First-principles data

| Compound | Space group | Case | Theory | Result |
|---|---|---|---|---|
| RuNi5 | Pmmn | (001) surface, 10.0 Å film | r2SCAN+rVV10 | surface formation energy 2.93 J/m² |
| Th3P4-type hafnium(IV) nitride | - | Te_Hf, 1 in 24 | DFT (r2SCAN) | lattice parameter a 6.728 Å; mean dopant–neighbour distance over the 8 closest atoms 2.397 Å; volume change per atom 0.983 % |